DFT results

With r2SCAN+rVV10, we obtain for Ba₃SiS in Pnma a density of 4.04 g/cm³, an energy above competing phases of 68 meV/atom and a cohesive energy of 4.11 eV/atom. With r2SCAN+D4, we obtain for HgF in I4/mmm a density of 10.04 g/cm³ and an energy above competing phases of -103 meV/atom. Experimentally, it has a density of 8.73 g/cm³.